compound & symmetry & system & theory & remark & result \\
\hline
the reaction Al(N(CH3)2)3Cl* → Al(N(CH3)2)3* + Cl* on Al-terminated γ-TiAl(110) & - & - & rev-vdW-DF2 & this method missed its lab check & activation barrier from the adsorbed reactant 0.96 eV \\
β-phase Si3N4(0001) covered by 6.0 OH and 6.0 NH per nm² & - & reaction N-H* + HfI4 → N-HfI3* + HI, 1.50 nm² of surface per supercell & ωB97M-V//r2SCAN+rVV10 & not checked against measurements; other bonds change too; the slab has a lower form & reaction energy (from the separated reactants to the adsorbed products) -0.38 eV; reaction energy (from the separated reactants to the separated products) 0.00 eV; desorption energy of the gaseous product 0.37 eV \\
H-covered Ru(0001) at a coverage of 5.3 H atoms/nm², starting from the clean surface & - & periodic surface cell, 0.76 nm² in area & r2SCAN+rVV10 & this method missed its lab check on level shifts & work function 5.11 eV; change in work function from the unmodified surface 0.04 eV \\
α-quartz SiO2 & No. 154 & substitutional osmium on the silicon site, total spin moment of 1 μB in the +1 charge state and 0 μB in the 0 charge state & DD-r2SCAN & the spin is unsure; such values missed their lab check & vertical emission energy if radiative (electron capture at charge +1) 4.77 eV; vertical photoionization energy (electron release from charge 0) 7.18 eV; vertical emission energy if radiative (hole capture at charge 0) 3.40 eV; vertical photoionization energy (hole release from charge +1) 5.82 eV \\